First-principles data

According to HSE, an Al atom occupying a Si lattice site (AlSi) in Rh3Si (space group No. 140) (1/8 substitution) has a substitutional energy of 0.29 eV. At the HSE level, the (110) surface plane of ordered Hg0.5Zn0.5Te (space group No. 122) (6.7 Å slab) shows an ionization energy of 5.55 eV. According to GGA-PBEsol, the (010) surface plane of CoSn4 (space group No. 68) (11.5 Å slab) (remark: doubtful) has a DOS near E_F (about ±0.2 eV) of 0.477 states/eV per atom. At the HSEsol level, the (110) surface plane of eta-Mn3N2 (5.9 Å slab) (remark: not the ground state) shows an electron work function of 3.61 eV.